Calculated properties

Calculations on Cd2PdBr8 (space group #12) with r2SCAN+rVV10 yield a per-atom electron population of the occupied Cd(4d) states of 10, a VBM-referenced center of mass of the occupied Cd 4d partial DOS of -7.40 eV, a per-atom electron population of the occupied Pd(4d) states of 8.6, a VBM-referenced center of mass of the occupied Pd 4d partial DOS of -3.50 eV, a per-atom electron population of the occupied Br(4p) states of 5.4 and a VBM-referenced center of mass of the occupied Br 4p partial DOS of -1.72 eV.
Calculations on InCrBr3 (space group #14) with r2SCAN+U+rVV10 yield a per-atom electron population of the occupied In(5s) states of 1.9, a VBM-referenced center of mass of the occupied In 5s partial DOS of -2.70 eV, a per-atom electron population of the occupied In(5p) states of 0.9, a per-atom electron population of the occupied Cr(3d) states of 4.6, a VBM-referenced center of mass of the occupied Cr 3d partial DOS of -1.81 eV and a per-atom electron population of the occupied Br(4p) states of 5.4.
Calculations on RbPuO(AsO4) (space group C2/c) with r2SCAN+U yield a per-atom electron population of the occupied Rb(4p) states of 5.9, a VBM-referenced center of mass of the occupied Rb 4p partial DOS of -9.44 eV, a per-atom electron population of the occupied Pu(6d) states of 1.4, a VBM-referenced center of mass of the occupied Pu 6d partial DOS of -3.85 eV, a per-atom electron population of the occupied Pu(5f) states of 4.8 and a VBM-referenced center of mass of the occupied Pu 5f partial DOS of -1.33 eV.
With r2SCAN+rVV10, we obtain for Rb3Ag2SnCl9 (space group P-3m1) a per-atom electron population of the occupied Rb(4p) states of 6.0, a normalized first moment of the occupied Rb 4p projected density of states about EF of -10.43 eV, a per-atom electron population of the occupied Ag(4d) states of 9.8, a normalized first moment of the occupied Ag 4d projected density of states about EF of -2.66 eV, a per-atom electron population of the occupied Sn(5s) states of 1.1 and a normalized first moment of the occupied Sn 5s projected density of states about EF of -9.37 eV.
With r²SCAN, we obtain for La3Ni2Ge3 (space group #63) a per-atom electron population of the occupied Ge(4s) states of 1.4, a normalized first moment of the occupied Ge 4s projected density of states about EF of -8.28 eV, a per-atom electron population of the occupied Ge(4p) states of 3.0 and a normalized first moment of the occupied Ge 4p projected density of states about EF of -2.20 eV.
With r2SCAN+rVV10, we obtain for EuSnI4 (space group #10) a per-atom electron population of the occupied I(5p) states of 5.2 and a VBM-referenced center of mass of the occupied I 5p partial DOS of -3.78 eV.
With r²SCAN, we obtain for LiAc2PuS5 (space group Cmc21) a per-atom electron population of the occupied Ac(6d) states of 1.7, a per-atom electron population of the occupied Ac(5f) states of 0.4, a VBM-referenced center of mass of the occupied Ac 5f partial DOS of -2.78 eV, a per-atom electron population of the occupied Pu(6d) states of 2.0, a per-atom electron population of the occupied Pu(5f) states of 5.3 and a VBM-referenced center of mass of the occupied Pu 5f partial DOS of -0.62 eV.
With r²SCAN, we obtain for Ni2RhCu5 (space group #12) a per-atom electron population of the occupied Ni(3d) states of 8.9, a normalized first moment of the occupied Ni 3d projected density of states about EF of -1.47 eV, a per-atom electron population of the occupied Rh(4d) states of 8.5, a normalized first moment of the occupied Rh 4d projected density of states about EF of -2.63 eV, a per-atom electron population of the occupied Cu(3d) states of 9.7 and a normalized first moment of the occupied Cu 3d projected density of states about EF of -2.88 eV.
With r²SCAN, we obtain for Ti11Ni4Ga9 (space group #65) a per-atom electron population of the occupied Ti(3d) states of 2.9, a normalized first moment of the occupied Ti 3d projected density of states about EF of -1.95 eV, a per-atom electron population of the occupied Ni(3d) states of 8.8, a normalized first moment of the occupied Ni 3d projected density of states about EF of -2.82 eV, a per-atom electron population of the occupied Ga(4s) states of 1.1 and a normalized first moment of the occupied Ga 4s projected density of states about EF of -7.17 eV.
With r2SCAN+U, we obtain for NiSeO2 (space group #1) a per-atom electron population of the occupied Ni(3d) states of 8.2, a VBM-referenced center of mass of the occupied Ni 3d partial DOS of -3.88 eV, a per-atom electron population of the occupied Se(4p) states of 3.0, a VBM-referenced center of mass of the occupied Se 4p partial DOS of -3.68 eV, a per-atom electron population of the occupied O(2p) states of 4.9 and a VBM-referenced center of mass of the occupied O 2p partial DOS of -3.97 eV.
With r²SCAN, we obtain for MnCo3P4 (space group #6) a per-atom electron population of the occupied Mn(3d) states of 6.1, a normalized first moment of the occupied Mn 3d projected density of states about EF of -2.43 eV, a per-atom electron population of the occupied Co(3d) states of 8.0, a normalized first moment of the occupied Co 3d projected density of states about EF of -2.64 eV, a per-atom electron population of the occupied P(3p) states of 3.5 and a normalized first moment of the occupied P 3p projected density of states about EF of -5.35 eV.
With r²SCAN, we obtain for PbTeF6 (space group #14) a per-atom electron population of the occupied Pb(6s) states of 1.9, a VBM-referenced center of mass of the occupied Pb 6s partial DOS of -4.35 eV, a per-atom electron population of the occupied Pb(6p) states of 0.6, a VBM-referenced center of mass of the occupied Pb 6p partial DOS of -3.24 eV, a per-atom electron population of the occupied Te(5s) states of 1.6 and a VBM-referenced center of mass of the occupied Te 5s partial DOS of -7.67 eV.